formula & space group & case & method & relaxed interlayer spacing (layers 1 and 2 from the top) [Å] & relaxed interlayer spacing (layers 2 and 3 from the top) [Å] \\
\hline
Ta₂N & P3̄m1 & self-supporting film (orientation (0001), thickness 0.49 nm), 3 atomic layers, both faces Ta-terminated and cut 1.26 Å above the next N layer & DFT (r2SCAN) & 1.177 & 1.177 \\